Computed values

rutile stannic oxide | r²SCAN | E − E(Cc) -475.3 meV/atom